SnGeSe$_{4}$ (space group P-3m1), +1.2% uniaxial deformation along [0001] by rev-vdW-DF2 => density of states within about 0.2 eV of the Fermi level 0.298 states/eV per atom, energy relative to the unstrained cell 0.238 meV/atom, uniaxial stress, positive in tension 0.218 GPa